Within SCAN, MoTiSe2Te2 in #187 is found to have an electronic DOS in a window of about ±0.2 eV centered on the Fermi energy of 0.460 states/eV per atom.
rock-salt LiCl in Fm-3m was studied in LDA, where its computed E_gap equals 6.2 eV. When it is measured, the band gap is 9.4 eV (NaCl structure).
Within LDA, RbAgGeF6 in P3m1 (+0.8% uniaxial strain along [0001]) (remark: doubtful: it relaxed to a cell whose proportions differ from the given one's by over 8%) is found to have a strain energy per atom of 0.083 meV atom⁻¹ and an axial stress under uniaxial loading (tensile positive) of 0.229 GPa.
NiPtCoCu in #47 was studied in GGA-PBEsol, where its magnetization M equals 0.7 μ_B/atom.
Pd9PtFe2 in #123 was studied in r²SCAN, where its electronic DOS in a window of about ±0.4 eV centered on the Fermi energy equals 0.845 states/eV per atom, its spin polarisation of the electronic states near the Fermi level equals -40.15 % and its largest single-site spin moment (m_max) equals 3.532 Bohr magnetons.
CrLiSSe in #8 was studied in GGA-PBEsol, where its me* equals 0.64 mₑ.
Within MACE-MPA-0 (machine-learned potential), Ni2AuAlSb2 in R3m (-2.4% biaxial strain in the (0001) plane) is found to have a strain energy per atom of 8.307 meV atom⁻¹ and a mean biaxial stress (tension positive) of -3.073 GPa.
Cu3Gd3Sb4 in #220 was studied in PBE+U, where its largest single-site spin moment (m_max) equals 6.920 Bohr magnetons.